Computed values

PBE+D3(BJ) gives Cd substituting for Hg (1-fold site) in Hg2Ga2Se3Te (P3m1) (25% Cd) a DOS near E<sub>F</sub> (about ±0.4 eV) of 0.436 states/eV per atom. LDA predicts that a neutral P vacancy (V<sub>P</sub>) in Cs<sub>4</sub>PBr (R-3m, #166) (supercell of 24 atoms) has a DOS near E<sub>F</sub> (about ±0.4 eV) of 0.361 states/eV per atom. LDA predicts that Ge<sub>3</sub>C (P3m1, #156) has a DOS near E<sub>F</sub> (about ±0.4 eV) of 0.201 states/eV per atom. LDA predicts that Mo<sub>3</sub>TiS<sub>4</sub>Se<sub>4</sub> (Pmm2, #25) has a DOS near E<sub>F</sub> (about ±0.4 eV) of 0.351 states/eV per atom. BLYP gives a neutral N interstitial (N<sub>i</sub>) in AlB2-type niobium diboride (supercell of 24 atoms) a DOS near E<sub>F</sub> (about ±0.4 eV) of 0.326 states/eV per atom. LDA gives PdNi<sub>3</sub>GeSi<sub>3</sub> (Pm, #6) a DOS near E<sub>F</sub> (about ±0.4 eV) of 0.292 states/eV per atom. AM05 gives Nb<sub>2</sub>CAs MAX phase a DOS near E<sub>F</sub> (about ±0.4 eV) of 0.359 states/eV per atom. PBE+D3(BJ) gives copper diselenide (CuSe<sub>2</sub>) (Pa-3, #205) a DOS near E<sub>F</sub> (about ±0.4 eV) of 0.587 states/eV per atom. PBEsol predicts that substitutional Ru on the Co site (Ru<sub>Co</sub>) in Cu<sub>2</sub>Co (Fm-3m, #225) (with 12.5% ruthenium) has a DOS near E<sub>F</sub> (about ±0.4 eV) of 1.270 states/eV per atom and a spin polarization near E<sub>F</sub> of -67.65 %. r2SCAN gives substitutional Ge on the N site (Ge<sub>N</sub>) (next to 6 In) in In<sub>3</sub>YN<sub>4</sub> (Pm-3m, #221) (1-in-16 replacement) a DOS near E<sub>F</sub> (about ±0.4 eV) of 0.204 states/eV per atom. LDA gives LiMoC2 (R-3m) a DOS near E<sub>F</sub> (about ±0.4 eV) of 0.354 states/eV per atom. r2SCAN gives substitutional N on the O site (N<sub>O</sub>) in In<sub>2</sub>La<sub>6</sub>CO (P4/mmm, #123) (1-in-4 replacement) a DOS near E<sub>F</sub> (about ±0.4 eV) of 0.541 states/eV per atom. PBEsol gives AlIn<sub>2</sub>P<sub>3</sub> (P-3m1, #164) a DOS near E<sub>F</sub> (about ±0.4 eV) of 0.406 states/eV per atom. r2SCAN+rVV10 gives WNbSTe<sub>3</sub> (P3m1, #156) a DOS near E<sub>F</sub> (about ±0.4 eV) of 0.481 states/eV per atom. PBEsol predicts that Co<sub>6</sub>LiP<sub>4</sub> (P-6m2, #187) has a DOS near E<sub>F</sub> (about ±0.4 eV) of 0.605 states/eV per atom. PBEsol predicts that substitutional Au on the Ru site (Au<sub>Ru</sub>) (next to 4 Co, 4 Nb and 4 Ru) in Co<sub>3</sub>Ru<sub>3</sub>Nb<sub>2</sub> (P-4m2, #115) (with 16.7% gold) has a DOS near E<sub>F</sub> (about ±0.4 eV) of 1.000 states/eV per atom.